DFT results

Within r2SCAN+D3(BJ), MoS₈W₃ (Imm2) (uniaxially strained by -0.5% along [100]) (remark: doubtful) is found to have an electron effective mass m* of 0.58 m_0.
Within vdW-DF-C09, Cd₂MgS₆Zn₃ (Pm) is found to have an electron effective mass m* of 0.17 m_0.